First-principles data

| Formula | Case | Method | Remark | ΔE_sol vs. corundum and monoclinic ZrO2 [eV per Al] |
|---|---|---|---|---|
| free-standing (111) slab of polar orthorhombic (Pca21) ZrO2 with 6 cation layers | polar axis: c, cell: 1x2 (92 Å²), adsorbates per cell: 2 each of OH⁻ (positive face) and H⁺ (negative face), dopants per cell: 2 Al on Zr sites (middle layers), O vacancies per cell: 1 | r2SCAN on r2SCAN+rVV10 geometries | not checked against measurements | 1.624 |